First-principles data

NbIr (P4/mmm)
functional: DFT-LDA
elastic constant C13: 238.8 GPa
elastic constant C33: 492.8 GPa
elastic constant C44: 158.2 GPa
Poisson's ratio (Hill average): 0.327
longitudinal speed of sound in a polycrystal: 5.446 km/s
transverse speed of sound in a polycrystal: 2.760 km/s

MgB$_{2}$S$_{4}$ (I4/m, tetragonal)
functional: r2SCAN meta-GGA
elastic constant C13: 10.11 GPa
elastic constant C33: 188.9 GPa
elastic constant C44: 19.76 GPa
Poisson's ratio (Hill average): 0.210
longitudinal speed of sound in a polycrystal: 5.896 km/s
transverse speed of sound in a polycrystal: 3.573 km/s

SrAgTeBr (P4/nmm, tetragonal), with the lattice vectors of SrAgTeCl
functional: DFT (PBEsol)
elastic constant C13: 35.71 GPa
elastic constant C33: 57.70 GPa
elastic constant C44: 10.64 GPa
Poisson's ratio (Hill average): 0.355
longitudinal speed of sound in a polycrystal: 3.288 km/s
transverse speed of sound in a polycrystal: 1.559 km/s

Ti$_{2}$FePd$_{9}$ (P4/mmm, tetragonal)
functional: DFT (PBEsol)
elastic constant C13: 165.9 GPa
elastic constant C33: 279.7 GPa
elastic constant C44: 123.5 GPa
largest spin moment on one atom: 3.424 μB
Poisson's ratio (Hill average): 0.305
longitudinal speed of sound in a polycrystal: 5.514 km/s

Mg$_{3}$Cd$_{2}$HgSe$_{6}$ (P3m1, trigonal)
functional: DFT (PBEsol)
elastic constant C13: 36.03 GPa
elastic constant C33: 74.59 GPa
elastic constant C44: 12.57 GPa
Poisson's ratio (Hill average): 0.368
longitudinal speed of sound in a polycrystal: 3.734 km/s
transverse speed of sound in a polycrystal: 1.705 km/s

La$_{2}$FeIr$_{4}$Pb$_{3}$ (P-4m2, tetragonal)
functional: DFT (PBEsol)
elastic constant C13: 120.4 GPa
elastic constant C33: 175.4 GPa
elastic constant C44: 20.07 GPa
largest spin moment on one atom: 2.907 μB
Poisson's ratio (Hill average): 0.419
longitudinal speed of sound in a polycrystal: 3.429 km/s

Sc$_{2}$SbS (R-3m, rhombohedral)
functional: DFT (PBEsol)
elastic constant C13: 68.87 GPa
elastic constant C33: 143.2 GPa
elastic constant C44: 72.78 GPa
Poisson's ratio (Hill average): 0.258
longitudinal speed of sound in a polycrystal: 5.595 km/s
transverse speed of sound in a polycrystal: 3.195 km/s

Ta$_{2}$CrRu (P4/mmm, tetragonal)
functional: HISS
elastic constant C13: 140.1 GPa
elastic constant C33: 546.1 GPa
elastic constant C44: 110.7 GPa
Poisson's ratio (Hill average): 0.281
longitudinal speed of sound in a polycrystal: 5.709 km/s
transverse speed of sound in a polycrystal: 3.152 km/s

MgPd$_{2}$Ag (P4/mmm, tetragonal)
functional: DFT (PBEsol)
elastic constant C13: 124.6 GPa
elastic constant C33: 158.4 GPa
elastic constant C44: 82.77 GPa
Poisson's ratio (Hill average): 0.340
longitudinal speed of sound in a polycrystal: 4.601 km/s
transverse speed of sound in a polycrystal: 2.267 km/s

MgLi$_{2}$SiS$_{4}$ (I-42m, tetragonal)
functional: DFT (PBEsol)
elastic constant C13: 35.14 GPa
elastic constant C33: 53.66 GPa
elastic constant C44: 22.21 GPa
Poisson's ratio (Hill average): 0.322
longitudinal speed of sound in a polycrystal: 5.875 km/s
transverse speed of sound in a polycrystal: 3.011 km/s

TaS$_{2}$ (R3m, rhombohedral), pressurized to 6 GPa
functional: HSE06+D3(BJ)
elastic constant C13: 29.71 GPa
elastic constant C33: 155.2 GPa
elastic constant C44: 37.79 GPa
Poisson's ratio (Hill average): 0.249

NbAg$_{2}$ (P6/mmm, hexagonal)
functional: HSE06 hybrid DFT
elastic constant C13: 53.60 GPa
elastic constant C44: 38.31 GPa
Poisson's ratio (Hill average): 0.297
longitudinal speed of sound in a polycrystal: 4.804 km/s
transverse speed of sound in a polycrystal: 2.580 km/s
elastic Debye temperature: 332.7 K